Task: estimate the r²SCAN result for Bi at a substitutional site paired with C at a substitutional site in alpha-germanium (μ_tot(q = 0) = 1 μB, μ_tot(q = -1) = 0 μB) (remark: one charge would lose its carrier to a band).
Answer: mass-weighted displacement ΔQ between the charge states (0/-1) 1.63 amu^½ Å and largest displacement of an atom between the charge states (0/-1) 0.20 Å

Q: What does HISS give for Sn-site Ca in rutile tin dioxide (P42/mnm) (total spin moment of 2 μB in the +2 charge state and 3 μB in the +1 charge state, with a metastable structure in the +2 charge state) (remark: may be a broken-symmetry spin state; the spin is unsure)?
A: The mass-weighted displacement ΔQ between the charge states (+2/+1) is 3.23 amu^½ Å and the largest displacement of an atom between the charge states (+2/+1) is 0.16 Å.

Q: What does r²SCAN give for Co on Al's site in wurtzite AlN (P63mc) (net spin 4 μB at charge 0 and 3 μB at charge -1)?
A: The mass-weighted displacement ΔQ between the charge states (0/-1) is 0.77 amu^½ Å and the largest displacement of an atom between the charge states (0/-1) is 0.09 Å.

Q: What does r²SCAN give for Si-site Ge paired with Si-site Mg in 4H-silicon carbide (Si(h) and Si(k) sites, total magnetization 2 μ_B (q = 0) and 1 μ_B (q = -1)) (remark: the pair isn't bound at some charges)?
A: The mass-weighted displacement ΔQ between the charge states (0/-1) is 0.53 amu^½ Å and the largest displacement of an atom between the charge states (0/-1) is 0.04 Å.